Y2GaSi2 (Immm), (100) surface, 4.0 Å film; r2SCAN; surface energy 1.2 J/m2
KFeAgF6 (C2); HSE06; lattice constant a 5.833 Å; lattice constant b 9.520 Å; lattice constant c 5.569 Å
Zn3Mo2O9 (P21/m), Pb_Mo defect (site 2 of 2), substitution level 1/4; r2SCAN+rVV10 (remark: doubtful: it includes the strain energy of another functional's geometry); substitution energy 9.3 eV
WSnS3Se (Pmm2), Ga_Sn defect (next to 6 S), 12.5% Ga substitution; HSE03; density of states within about 0.4 eV of the Fermi level 0.307 states/eV per atom
face-centered cubic gold(0001), slab thickness = 9.8 Å; LDA (remark: doubtful: it includes the strain energy of another functional's geometry); surface energy 1.2 J/m2; vs expt.: Au (Fm-3m): mean surface energy 1.41 J/m² (at melting point, in vacuum, zero creep)
Cs2Sr4BiSbO10 (C2/m); HSE06; energy of mixing from CsSr2BiO5 and CsSr2SbO5 in the Immm structure 0.279 meV/atom
YSc5N6 (P4/mmm), neutral Y_Sc defect (site 3 of 3), 48-atom simulation cell, with respect to the elemental phases; r2SCAN; formation energy 0.8 eV
cesium hexafluoroiodate(V) (R-3), (11-20) face, slab thickness = 8.1 Å; HSE06; theoretical band gap 5.9 eV
Cd5S4Se (R-3m); PBEsol (remark: without LO-TO splitting); highest zone-center phonon frequency 264 cm-1
magnesium silicide (Fm-3m), Sn_Si defect, substitution level 1/16; r2SCAN; lattice constant a 6.365 Å; mean distance from the doped site to its 8 nearest neighbours 2.849 Å; change in volume per atom 1.286 %
HfTi5C3 (C2/m), Mo_Hf defect, substitution level 1/4; OFR2; density of states within about 0.4 eV of the Fermi level 0.624 states/eV per atom
ScGa4Al3N8 (Cm), Si_Ga defect (site 4 of 4), substitution level 1/8; HISS; theoretical widest gap near the Fermi level 3.967 eV; theoretical gap between filled and empty levels 1.001 eV; net spin moment of the cell 1 μB; largest spin moment on one atom 0.160 μB
KMoPO5Cl (P4/nmm), Se_P defect, substitution level 1/4; r2SCAN+D3(BJ)-ATM (remark: doubtful: the result may have an error that comes from the set-up or the analysis); largest spin moment on one atom 0.494 μB
AgCu6 (R-3); TM; density of states within about 0.2 eV of the Fermi level 0.312 states/eV per atom
Cu3Zn (C2/m); r2SCAN+D3(BJ)-ATM; density of states within about 0.4 eV of the Fermi level 0.256 states/eV per atom
Cu3Nb2O8 (P-1), Ce substituting for Nb, 1 in 4; PBEsol (remark: not the ground state); lattice constant a 5.345 Å; lattice constant b 5.445 Å; lattice constant c 6.072 Å; mean distance from the doped site to its 6 nearest neighbours 2.253 Å; change in volume per atom 3.734 %